Simulation summary

crystal, symmetry, system, theory, remark, relaxation volume (charge 0) [Å³], "slope of the formation energy with tensile biaxial strain in the (001) plane (charge 0, minimum over orientations) [meV/%]", "slope of the formation energy with tensile biaxial strain in the (001) plane (charge 0, maximum over orientations) [meV/%]", "slope of the formation energy with tensile strain under uniaxial stress along [110] (charge 0, minimum over orientations) [meV/%]", "slope of the formation energy with tensile strain under uniaxial stress along [110] (charge 0, maximum over orientations) [meV/%]"
3C-SiC, F-43m, "vacancy of Si, in its lowest form at each charge", DD-r2SCAN, the spin is unsure; not checked against measurements, 3.6, -96, -59, -51, -31
zinc-blende AlAs, -, "O(As)-H(i) associate, in its lowest form at each charge", DD-r2SCAN, not checked against measurements, -21.5, 68, 193, -27, 111